rev-vdW-DF2 gives the band of the rock of BH2 bonded to Si (one mode per cell) at the reacting site after the step BH3(g) → BH2* + H* (at an adatom and the nearest rest atom (bare Si and bare Si)) on clean Si(111)-2×2 with adatoms (1.5 nm² supercell) (remark: not checked against measurements; the product may have lower forms) an absolute IR intensity A per cell (E-field perpendicular to the surface) of 0.0 km/mol.
B3LYP-D4/C-PCM predicts that the aqueous oxidation of the Ge-Si bond of Ge(GeH3)(SiH3)(OH)-SiH3 (a cluster model of SiGe) by H2O2 (3 further explicit waters, etchant at 1 mol/L, multistep oxidation) (remark: this method missed its lab check; ωB97M-V's barriers for Ge and SiGe are far above those from measured etch rates) has an increase in Gibbs energy at 25 °C across the pair of points setting the barrier in ωB97M-V of 84.0 kJ/mol.
transition-state theory on r2SCAN+rVV10 predicts that the reaction O-[C4H12NSi]* + MoCl5 → O-MoCl4* + [C4H12NSi]Cl at a full inhibitor layer of bis(dimethylamino)dimethylsilane (bound by SiMe2(NMe2)2 + H* → SiC4H12N* + C2H7N; 3.1 per nm²), less one molecule per cell, on amorphous Ta₂O₅ with 4.7×10¹⁴ OH/cm² (lateral cell area 1.27 nm², under 10 Pa of gas) (remark: not checked against measurements; an unconfirmed saddle; one patch of a glass that a learned potential made; other bonds change too; the adsorbed precursor is ionized, so this holds only at about one per cell; the slab has a lower form; with estimated vibrations) has a log10 of the attempt frequency for reaction from the adsorbed state in s⁻¹ at 400 °C of 11.4 and a log10 of the rate constant from the adsorbed state in s⁻¹ at 400 °C of -1.0.
ωB97X-D3(BJ) gives the product complex of the gas-phase silylation Ru(EtCp)(dmpd) + SiH4 → Ru(SiH3)(dmpd) + EtCpH (singlet; EtCpH: 1-ethylcyclopentadiene, dmpd: 2,4-dimethylpentadienyl) a r_H–C (bond formed during the reaction) of 1.10 Å and a Mayer bond order (MBO) of the H–C bond created during the reaction of 0.94.
RPBE on rescaled PBEsol geometries predicts that an unsupported 1.73-nm-thick nanosheet with (100) faces, made of Co [Fm3̄m] (thickness of 10 atomic planes) has a DOS at EF of 1.22 states/(eV atom).
r2SCAN+rVV10//rev-vdW-DF2 predicts that adsorbed CH₃CHO on Al/Co-terminated CoAl(110) (remark: the same calculation in rev-vdW-DF2 missed its lab check; the slab's lower magnetic state isn't used) has an E_ads (negative if bound) of -1.87 eV and a ΔEf (vs. CH₄(g), H₂O(g), H₂(g)) of 1.00 eV.
ωB97M-V//r2SCAN+rVV10 predicts that the reaction Ru(EtCp)* + H2 → RuH* + EtCpH on methylated amorphous SiO2 (a model of SiOCH), with 2.8 Si-CH3 and 1.4 OH per nm², carrying the product of O-H* + Ru(EtCp)2 → O-Ru(EtCp)* + EtCpH (1.45 nm² surface unit cell) (remark: not checked against measurements; a lower path may exist; a spin crossing wasn't calculated; one patch of a glass that a learned potential made; the precursor's own reaction is doubtful; the slab may have a lower form) has an activation barrier relative to the adsorbed state of 2.09 eV and a transition-state level, with the zero of energy at the separated reactants of 1.60 eV.
HSE06 (partly with r2SCAN force constants) + T-matrix and Boltzmann transport gives an O_{C} center in cubic diamond (C) (charge state +2, free-carrier scattering neglected) (remark: the same calculation in r2SCAN missed its lab check on dopants that give free carriers; from a small supercell, whose images affect the defect strongly) a defect density required to reduce the lattice thermal conductivity by 10% at room temperature of 2.5e+18 per cm³ and a defect density required to reduce the lattice thermal conductivity by 50% at room temperature of 3.9e+19 per cm³.
B3LYP-D4/C-PCM gives the aqueous cleavage of the Si-N bond of Si(NHSiH3)3-NH2 (a cluster model of silicon nitride) by H2F3⁻ (3 further explicit waters, etchant at 1 mol/L, associative path) (remark: this method missed its lab check; ωB97M-V's Si-N barriers are far below those from measured etch rates) an increase in Gibbs energy at 25 °C across the pair of points setting the barrier in ωB97M-V of 23.4 kJ/mol.
PBE0-D3(BJ)/SMD//B3LYP-D4 predicts that the aqueous cleavage of the Si-O bond of Si(OH)3-OCH3 (a cluster model of deposited SiO2) by water (model with 3 extra explicit waters, reacting associatively in pure water) (remark: this method missed its lab check) has a ΔG‡ at 25 °C (maximum rise in G from the reactants or any prior minimum) of 84.0 kJ/mol and a log10 of the per-bond transition state theory rate in s⁻¹ at 25 °C in pure H2O of -1.9.
DFT (PBEsol) gives Nᵢ migration in monoclinic Ga₂O₃ (path: the lowest for long-range travel along one line, charge +3) (remark: not checked against measurements) a migration energy of 0.61 eV.
ωB97M-V/SMD//B3LYP-D4 gives the SiON wet-etch step in which HF₂⁻ cleaves the Si-O bond of the model cluster Si(NH₂)₃-OSiH₃ in water (explicit solvation by 3 further H2O, 1 mol dm⁻³ etchant, by an associative mechanism) (remark: this method missed its lab check) a complexation free energy at 25 °C (reactant complex minus separated reactants) of 23.4 kJ/mol, a ΔG of TS1 for Si-F bond formation at 25 °C with respect to the separate reactants of 29.8 kJ/mol, a G(first intermediate, adduct) − G(separated reactants) at 25 °C of -33.4 kJ/mol, a free energy at 25 °C of the second activated complex (2 hydrogen transfers) relative to the sum of the individual reactant free energies of 40.1 kJ/mol, a relative free energy at 25 °C of the adduct formed as the second intermediate, with the sum of the isolated reactants set to zero of 34.9 kJ/mol and a Gibbs energy ΔG at 25 °C of transition state 3 (silicon–oxygen bond cleavage accompanied by hydrogen transfer) referenced to infinitely separated reactants of 49.4 kJ/mol.
scalar-relativistic PBE0 gives a pair of neutral V and Os atoms in vacuum (lowest-energy electronic solution found, vs. two non-interacting atoms) (remark: not checked against measurements; lacks spin-orbit coupling, which matters here) a potential energy of interaction with the atoms 1 Å apart of 125.9 eV, a potential energy of interaction with the atoms 1.1 Å apart of 72.58 eV, a potential energy of interaction with the atoms 1.2 Å apart of 40.62 eV, a potential energy of interaction with the atoms 1.3 Å apart of 21.31 eV, a potential energy of interaction with the atoms 1.4 Å apart of 9.952 eV and a potential energy of interaction with the atoms 1.5 Å apart of 3.461 eV.
ωB97X-D3(BJ) predicts that gaseous SiH2(NHtBu)2⁺ (doublet, cation of: bis(tert-butylamino)silane (BTBAS)) has a Si–H interatomic distance (central atom to ligand) of 1.470 Å, a shortest centre–ligand Si–N bond distance of 1.681 Å, a longest centre–ligand distance r_max(Si–N) of 1.848 Å, a ∠H–Si–H of 115 °, a smallest H–Si–N valence angle of 100 ° and a ∠(H–Si–N)_max of 117 °.
harmonic transition-state theory on rev-vdW-DF2 predicts that the reaction N2* → 2 N* on Sc/Si-terminated ScSi(010) (axes c < a < b) (remark: this method missed its lab check on barriers; a lower minimum than the products' lies just after the saddle; an earlier saddle may be higher; no saddle was found on the path) has a log10 of the backward rate constant in site⁻¹ s⁻¹ at 300 °C and unit coverages of 3.7.
r2SCAN ΔSCF on r2SCAN+rVV10 geometries predicts that a C atom (in C4H10Ga; bonded to 2 H, C and Ga; one of 2 alike) of the adsorbed product of the step O-H* + GaEt3 → O-GaEt2* + C2H6 on hydroxylated wurtzite ZnO(0001), with 5.6 bridging OH per nm² (coverage 0.92 per nm²) (remark: not checked against measurements; the slab has an unscreened polarization field; the product may have lower forms) has a core-level C 1s binding-energy shift (relative to C bonded to 2 H, C and Ga in gaseous GaEt3) of -2.42 eV, an initial-state part of the C 1s shift (relative to C bonded to 2 H, C and Ga in gaseous GaEt3) of -1.41 eV and a final-state (screening) part of the C 1s shift (relative to C bonded to 2 H, C and Ga in gaseous GaEt3) of -1.01 eV.
rev-vdW-DF2 gives CF3C(O)CC(CF3)O adsorbed on Cu(111) a smallest bond length between O of the adsorbate and Cu of the surface of 2.00 Å, a smallest bond length between C of the adsorbate and Cu of the surface of 2.10 Å, an intra-adsorbate O–C bond length of 1.27 Å, a largest C-C bond length inside the adsorbate of 1.55 Å and a largest C-F bond length inside the adsorbate of 1.36 Å.
CCSD(T) with measured sublimation enthalpies gives the reaction Ru(C6H6)(chd)(g) + 5 CH3CH(CH3)OH(g) → Ru(s) + 5 CH3C(CH3)O(g) + 6 C2H4(g) (chd: 1,3-cyclohexadiene) a heat of reaction at 298 K (ΔH) of 3.67 eV.
HSE06 on r2SCAN+rVV10 geometries gives wurtzite GaN with 16.7% Ca and 16.7% Hf on the cation sublattice ((0001) film, 0% epitaxial strain, one Ga₃₂Ca₈Hf₈N₄₈ SQS supercell) (remark: this method missed its lab check) a computed band gap (counting any defect levels) of 2.5 eV.
DFT (r2SCAN) predicts that the coherent twin boundary on (111) in AlSb [F-43m] (a rotation twin, under 2% compressive biaxial strain in the plane, repeated every 36 Å) (remark: not checked against measurements; a shift away from the gap comes only from the repetition) has a computed BGN of -0.029 eV, a ΔEv relative to the perfect crystal of 0.012 eV and a ΔEc relative to the perfect crystal (positive = higher in energy) of 0.040 eV.
LC-ωPBE-D3(BJ)/SMD//B3LYP-D4 with no outer waters gives [Au(NH₃)₂(H₂O)₂]³⁺ + NH₃ ⇌ [Au(NH₃)₃(H₂O)]³⁺ + H₂O in water (remark: the same calculation in ωB97M-V/SMD missed its lab check; the method's mean absolute error on like measurements is 8.8 log units) a log₁₀ K_bind (25 °C) of 18.1.
PBEsol (partly with r2SCAN force constants) + T-matrix predicts that a F_{Sb} center in GaSb (charge q = 0, off-site relaxation of F, quasi-interstitial beside the vacant site) (remark: not checked against measurements; from a small supercell, whose images affect the defect strongly; the host's gap nearly or wholly closes in this functional; sensitive to a small gap between the defect's levels) has a resonant frequency of phonon–defect scattering of 2.5 THz.
ωB97M-V//ωB97X-D3(BJ) predicts that the gas-phase dissociation C2F5COF⁺ → CF2CF2CFO⁺ (rearranged) + F (parent molecule: pentafluoropropionyl fluoride) (remark: not checked against measurements) has a 0 K dissociation energy of 2.05 eV.
DFT (r2SCAN) predicts that a Ga atom (neighbours O at 1.86, 1.88, 2.14, 2.14 and 2.33 Å; nearest metal Ga at 2.68 Å; 3.41 Å from the defect) at an O vacancy holding one H (charge 0; as H on metal; the missing O was bonded to 2 Ga; nearest metals Ga at 1.8 Å, Ga at 2.5 Å, Zn at 2.7 Å, Ga at 2.8 Å and Zn at 3.0 Å) in amorphous phase of In-Ga-Zn-O with 1:4:1 cation stoichiometry (remark: a learned potential made the glass; this form is never the stable one in HSE06) has a spin-up minus spin-down s-electron count in the atomic PAW sphere of 0.030 electrons, a p component of the local spin magnetization in the PAW sphere of 0.027 electrons and a d-orbital spin population in the atom's PAW sphere of 0.015 electrons.